* orthorhombic Cu2HgGeTe2S2 (space group Fmm2): r²SCAN + SOC (remark: The undoped crystal's own electrons and holes change the coefficient by 10 μV/K or more up to 10²⁰ per cm³ at 300 K, up to 10²⁰ at 600 K and up to 10²¹ at 900 K, and the second set's often at heavier doping and lower temperature too. Those values, of which some even have their sign reversed, hang on the overlap, and on giving electrons and holes the same relaxation time. r2SCAN can close a real gap. HSE06 gives these bands a gap of 0.40 eV) ni at 300 K 1.4e+19 per cm³, ni at 600 K 3.2e+19 per cm³, ni at 900 K 6.4e+19 per cm³